ScTiFeCo [F4̄3m]; r²SCAN; absorption cross section per particle volume (C_abs/V) for a small sphere immersed in water, 400 to 700 nm: 9.7 μm²/μm³; absorption cross section per particle volume (C_abs/V) for a small sphere immersed in water, 700 to 1350 nm: 4.4 μm²/μm³
YMnW₂O₈ [P1̄]; r2SCAN+U; occupation n_4d per Y atom: 1.1; occupied Y 4d band center relative to the valence band maximum: -5.59 eV; occupation n_3d per Mn atom: 5.1; occupied Mn 3d band center relative to the valence band maximum: -3.67 eV; occupation n_5d per W atom: 3.1; occupied W 5d band center relative to the valence band maximum: -6.32 eV
CaPd2AsP [I4mm]; r²SCAN; spectral reflectance R(λ) at 450 nm: 39 %; spectral reflectance R(λ) at 550 nm: 49 %; spectral reflectance R(λ) at 633 nm: 47 %; spectral reflectance R(λ) at 650 nm: 45 %
Y₅PS₄ [I4/m]; r²SCAN; NN Y–P separation: 2.74 Å; NN Y–S separation: 2.78 Å
K₂CaCuCl₅ [Cmc2₁]; r2SCAN+rVV10; energy separation between the two highest valence bands: 0.00 eV
V2RhPd2Pt [Pmc21]; r²SCAN; density of states at the Fermi energy including spin-orbit interaction: 0.82 per eV per atom
SrRh₆Bi₄ [P6̄m2]; r²SCAN; ρλ along the worst axis: 24.4 ×10⁻¹⁶ Ω m²
MoGaGe [P3₂12]; r²SCAN; NN Ga–Ge separation: 2.62 Å; NN Mo–Ge separation: 2.63 Å
Ca3Co4Sn4 [I-43m]; r²SCAN; density of states at the Fermi level: 0.78 per eV per atom
Ni₄B₂S₆O₂₅ [P3̄]; r2SCAN+U; magnitude of the S quadrupole coupling constant: 3.82 MHz; highest zero-field quadrupole resonance frequency of the S nuclei: 2.06 MHz
strontium hafnium sulfide [R3c]; r2SCAN shifted to the HSE06 gap; calculated absorption threshold measured from the band-gap energy: 0.07 eV; optical absorption edge at 10 μm⁻¹ (direct transitions only): 2.65 eV; direct-transition absorption coefficient α(589 nm): 0.00 per μm; η_max of an ideal 0.5 μm thick solar cell (direct transitions only): 14.6 %
CsRbYb2P2 [P4mm]; r2SCAN + SOC; SOC-corrected r2SCAN band gap: 0.00 eV
Tl₃ErBi₂S₆ [C2/m]; r2SCAN+rVV10 (remark: 4f levels left out); convex hull distance ΔE_hull: 0.0 meV per atom; density ρ: 7.33 g/cm3; formation energy with SOC: -0.836 eV per atom
chalcopyrite CdSnSb₂; r2SCAN+rVV10; cell volume per atom: 34.4 Å³/atom
C₁₀H₈CaCuO₁₁ [C2/c]; r2SCAN+rVV10; formation energy per atom: -0.95 eV per atom
Cs₂PaNp₃O₁₂ [P1̄]; r²SCAN; magnetic moment: 0.11 Bohr magnetons per atom
ZrTaMnFe [F4̄3m]; r²SCAN; magnetic moment: 0.00 Bohr magnetons per atom
Na₂Pb₃ThSe₆ [C2/m]; r2SCAN+rVV10; convex hull distance ΔE_hull: 11 meV per atom; cohesive energy per atom: 4.05 eV per atom; density ρ: 6.80 g/cm3; formation energy with SOC: -1.146 eV per atom
ZrTi3 [Pmm2]; r²SCAN; Drude plasma frequency: 3.62 eV; root mean square (RMS) electron velocity on the Fermi surface: 3.34 ×10⁵ m/s; resistivity–mean free path product (ρλ): 13.3 ×10⁻¹⁶ Ω m²; ħω_p,min: 3.59 eV; Drude plasma energy (maximum over directions): 3.66 eV; product of resistivity and electron mean free path along the most favourable axis: 12.1 ×10⁻¹⁶ Ω m²
MgTaNiIr [F4̄3m]; r²SCAN; pressure derivative of the band gap: -3.5 meV/GPa; calculated derivative of the band gap with respect to ln V: 0.70 eV; calculated V(∂Eg^dir/∂V): 0.32 eV; logarithmic derivative of the magnetic moment with respect to volume: 1.06; K: 200 GPa
BiIn2WO8 [Cmmm]; r²SCAN; elastic constant C44: 64.4 GPa; elastic constant C55: 75.8 GPa; elastic constant C66: 28.4 GPa
Ti₃Cu₂Au [P4mm]; r²SCAN; calculated bandgap energy: 0.00 eV
Y₃Al₄ [Immm]; r²SCAN; Y 4d projected DOS at the Fermi level (states/eV per Y atom): 0.74; Al 3p projected DOS at the Fermi level (states/eV per Al atom): 0.23
CoIn₂Sn [Cmcm], recoil-free γ-ray resonance absorption by tin-119; r²SCAN; chemical isomer shift of tin relative to SnO₂ or CaSnO₃: 2.14 mm/s; quadrupole splitting (QS) at the Sn site: -2.79 mm/s; Sn-site Vzz: 29.5 ×10²¹ V/m²; Sn quadrupolar asymmetry parameter ηQ: 0.95
Ho(OH)3 [P63/m]; r2SCAN shifted to the HSE06 gap (remark: 4f levels left out); optical absorption edge at 1 μm⁻¹ (direct transitions only): 5.57 eV; calculated absorption threshold measured from the band-gap energy: 0.06 eV; optical absorption edge at 10 μm⁻¹ (direct transitions only): 6.61 eV; direct-transition absorption coefficient α(589 nm): 0.00 per μm; η_max of an ideal 0.5 μm thick solar cell (direct transitions only): 0.0 %
TlPbIrO₄ [Imma]; r²SCAN; spectral reflectance R(λ) at 450 nm: 20 %; spectral reflectance R(λ) at 550 nm: 18 %; spectral reflectance R(λ) at 633 nm: 15 %; spectral reflectance R(λ) at 650 nm: 14 %
La₂MnPd₃Sn₄ [P4̄m2]; r²SCAN; Mn-projected spin moment magnitude from a calculation with spin-orbit coupling: 4.06 μ_B
SrBi₂Mo₄O₁₆ [C2/c]; r²SCAN; formation energy per atom: -2.13 eV per atom
KMgNiIO6 [P312]; r²SCAN; cell volume per atom: 15.1 Å³/atom
Cs2Mg3GeAs4 [C222]; r2SCAN+rVV10; effective hole mass parallel to b: 0.73 m₀; mh* along a: 1.1 m₀; mh* along c: 2.3 m₀
YNi₄Al [Cmmm]; r²SCAN; real dielectric function ε1(633 nm): -7.4; imaginary part of the relative permittivity at 633 nm: 18
UTiCl₆ [C2/m]; HSE06; calculated smallest valence-to-conduction band separation at the same k-point: 0.96 eV